DFT results

polar Pca2₁ phase of Hf₀.₅Zr₀.₅O₂ with 6.25 cat.% Y and 6.25 cat.% Ta, unstressed, disorder represented by a single Hf₁₄Zr₁₄Y₂Ta₂O₆₄ quasirandom cell
functional: PBEsol
remark: not checked against measurements
calculated energy gap (counting any defect levels): 3.7 eV

second transition state in the aqueous cleavage of the Si-N bond of Si(NH2)F2-NH2 (a cluster model of silicon nitride) by water, 3 further explicit waters, in pure water, associative path; at this point: H transfer
functional: ωB97M-V/SMD//B3LYP-D4
Wiberg bond index (WBI) for the Si-N bond to the departing group: 0.71
IAO charge on the central Si atom: 1.88 e
IAO atomic charge on the departing N atom: -1.01 e

Mo-for-Nb substitution at a (11-20)-plane 180° domain wall in the R3c phase of LiNbO₃, Y wall, q = +1, defect at rhombohedral fractional coordinates (0, 0, 0) of the non-polar parent, wall area per defect 82 Å²
functional: r²SCAN on r²SCAN+rVV10 geometries
remark: not checked against measurements; uncorrected for its images' field, which can attract the wall
defect–wall interaction energy, with attraction counted as positive: -0.020 eV
defect energy offset between the two domains, magnitude: 0.001 eV

gas-phase ion-pair formation e⁻ + Co(CO)2(NO)(NCMe) → Co(CO)(NO)(NCMe)⁻ + CO⁺ + e⁻, NCMe: acetonitrile
functional: PBE0-D3(BJ)//ωB97X-D3(BJ)
remark: not checked against measurements
thermodynamic threshold energy at 0 K: 14.73 eV

I-atom loss on electron ionization of gaseous PtI₂ (products: PtI⁺ + I + 2 e⁻)
functional: r²SCAN-D4//ωB97X-D3(BJ)
remark: not checked against measurements; includes a large, rough spin-orbit shift
thermodynamic threshold energy at 0 K: 11.72 eV

the antiphase boundary on (3 1 0) with displacement vector 1/2[1 -1 1] in CsCl-type IrAl
functional: r2SCAN
remark: not checked against measurements
interfacial energy of the antiphase boundary: 2.119 J m-2

monoclinic YAl₃N₄ (Cm, No. 8), chromium replacing aluminum (Cr_Al), ordered alloy, Wyckoff position 2a, coordinated by 4 N at an average distance of 1.95 Å, chemical potentials referenced to the elemental phases
functional: r²SCAN with HSE06 band edges
remark: not checked against measurements
formation energy for E_F in the middle of the band gap: 2.16 eV
defect charge state q (E_F at midgap): 1 e

solution-phase reaction SiF₄ + H₃PO₄ → HF + SiF₃(OP(O)(OH)₂) with water as the solvent, 1 molar in pure water, molecules treated as undissociated, explicit solvent omitted
functional: PBE0-D3(BJ)/SMD//B3LYP-D4
remark: checked against only a few measurements; the continuum hydrates HF too weakly
G(products) − G(reactants) at 25 °C: 34.7 kJ/mol